Computed values

Crystal  Case  Theory  Largest P–Rh–P bond angle [degrees]
gaseous RhH(PF3)4  name: hydridotetrakis(trifluorophosphine)rhodium  ωB97X-D3(BJ)  119